{"compound": "α-cristobalite SiO2(101) with 4.9 single silanols per nm²", "system": "band of the bend of OH bonded to Hf and Si (one mode per cell) at the reacting site before the step O-HfCl3* + MeNH2 → O-HfCl2(NHMe)* + HCl (earlier: HfCl4 binds at O-H and loses Cl as HCl), 1.6 nm² cell", "method": "PBEsol", "remark": "not checked against measurements", "infrared intensity I_⊥ (per cell, field perpendicular to the surface plane) [km/mol]": 110}